Within DFT (r2SCAN), YAgAu₂ [No. 59] is found to have a ρλ along the worst axis of 18.4 ×10⁻¹⁶ Ω m².

TaW₂Mo₅ [No. 139] was studied in DFT (r2SCAN), where its reflectance at a wavelength of 450 nm equals 59 %, its reflectance at a wavelength of 550 nm equals 56 %, its reflectance at a wavelength of 633 nm equals 59 % and its reflectance at a wavelength of 650 nm equals 60 %.

Within DFT (r2SCAN), LiLuCuAl [No. 216] is found to have an interband contribution to ε2 at 0.5 eV of 0.02, an interband contribution to ε2 at 0.75 eV of 6.4, an interband contribution to ε2 at 1 eV of 41, an interband contribution to ε2 at 1.25 eV of 34, an interband contribution to ε2 at 1.5 eV of 27 and an interband contribution to ε2 at 2 eV of 17.

YNi₇O₁₂ [No. 204] was studied in r2SCAN+U, where its net magnetic moment μ equals 0.35 μ_B/atom.